{"compound": "third transition state in the aqueous cleavage of the B-O bond of B(OH)F-OSi(OH)3 (a cluster model of borosilicate glass) by water (helped by H3PO4)", "system": "3 further explicit waters, etchant at 1 mol/L, associative path; at this point: H transfer", "method": "ωB97M-V/SMD//B3LYP-D4", "Wiberg bond index (WBI) for the B-O bond to the departing group": 0.57, "partial charge on the central B from IAO population analysis [e]": 0.96, "IAO-derived partial atomic charge on the O being displaced [e]": -0.82}